Simulation summary

At the level of a mean-field microkinetic model on RPBE//rev-vdW-DF2 (worse than guessing on published processes), three-step thermal ALD of TiN with TiCl4, H2 and NH3 pulses, in that order, on TiN(100) with mixed N–Ti termination (doses: 10 Pa for 2 s then 100 Pa for 10 s then 100 Pa for 10 s, with 5 s purges) (remark: this model missed its lab check; the model lacks some of a nitride's states, so a lack of growth may be false; no growth of TiN; that may be false, as this functional puts deposition too far uphill) shows a net N atom uptake per ALD cycle at 400 °C of 0.00 atoms/nm² and a net Ti atom uptake per ALD cycle at 400 °C of 0.00 atoms/nm².